DFT results

In3Te2 (R-3m), (01-15) surface; r2SCAN+rVV10; surface energy γ: 0.4 J/m2
Lu₁₂Zr₁₁PO₄₁N(010) (Cm); DFT (r2SCAN); surface energy γ: 1.3 J/m2
VTc₂Ge(210) (Fm3̄m); r2SCAN+rVV10; surface energy γ: 3.1 J/m2
NiSn3As4 (I-42m), (110) surface, no spin; r2SCAN+rVV10; surface energy γ: 0.7 J/m2
Hf6Al3Ge7Te2 (I-4m2), (001) surface; r2SCAN+rVV10; surface energy γ: 0.4 J/m2
Ca₅Al₆V₄O₂₄(100) (I4₁22); DFT (r2SCAN); surface energy γ: 2.1 J/m2
FeHfTe(111) (F4̄3m), NM calculation; DFT (r2SCAN) (remark: may be polar); surface energy γ: 1.6 J/m2
KNa₂VO₄(100) (I4̄2m); DFT (r2SCAN); surface energy γ: 0.6 J/m2
Bi3Te2Se (P-3m1), (0001) surface; r2SCAN+D4; surface energy γ: 0.1 J/m2
FeVW6Se16 (Amm2), (100) surface; DFT (r2SCAN); surface energy γ: 0.0 J/m2
Zr₆ON₂(103) (Pnnm); DFT (r2SCAN); surface energy γ: 2.0 J/m2
Ge₃TeSe₂(101̄1) (P3m1); r2SCAN+D4; surface energy γ: 0.4 J/m2
KLu₂CuS₄(130) (Cmcm); DFT (r2SCAN); surface energy γ: 0.5 J/m2
Mg₂PtCu₃(112̄0) (R3̄m); DFT (r2SCAN); surface energy γ: 1.5 J/m2
BaNi₂P₄(013) (Cccm), NM calculation; DFT (PBEsol); surface energy γ: 0.8 J/m2
TiCuAg₂(010) (Pmmn); DFT (r2SCAN); surface energy γ: 1.4 J/m2